[DD-RSH-CAM] wurtzite GaN, Ar interstitial: distance from the Ar atom to its nearest neighbour, Ga (charge +2) = 2.31 Å, distance from the Ar atom to its nearest neighbour, N (charge +1) = 2.12 Å, distance from the Ar atom to its nearest neighbour, Ga (charge 0) = 2.14 Å